Computed values

- La4NiPd (P4/mcc, tetragonal): r2SCAN mean Bader effective charge QB of La 0.73 e, mean Bader effective charge QB of Ni -1.46 e, mean Bader effective charge QB of Pd -1.47 e
- Eu5Rh2 (C2/c, monoclinic): r2SCAN mean Bader effective charge QB of Eu 0.85 e, mean Bader effective charge QB of Rh -2.11 e
- Ag2CuPtO4 (P2/m, monoclinic): r²SCAN+U mean Bader effective charge QB of Ag 0.57 e, mean Bader effective charge QB of Cu 1.09 e, mean Bader effective charge QB of Pt 1.66 e, mean Bader effective charge QB of O -0.97 e
- Pr2TiO5 (Pnma): r2SCAN mean Bader effective charge QB of Pr 2.24 e, mean Bader effective charge QB of Ti 2.27 e, mean Bader effective charge QB of O -1.35 e
- Li3Si9B36C (R3m, rhombohedral): r2SCAN mean Bader effective charge QB of Li 0.91 e, mean Bader effective charge QB of Si 1.21 e, mean Bader effective charge QB of B -0.31 e, mean Bader effective charge QB of C -2.44 e
- NiPtBi4 (P2_1/c, monoclinic): r²SCAN+rVV10 mean Bader effective charge QB of Ni -0.24 e, mean Bader effective charge QB of Pt -0.85 e, mean Bader effective charge QB of Bi 0.27 e
- La6CO2N3 (C2/m, monoclinic): r2SCAN mean Bader effective charge QB of La 1.74 e, mean Bader effective charge QB of C -2.01 e, mean Bader effective charge QB of O -1.46 e, mean Bader effective charge QB of N -1.83 e
- Mo5B3 (I4/mcm): r2SCAN mean Bader effective charge QB of Mo 0.60 e, mean Bader effective charge QB of B -1.00 e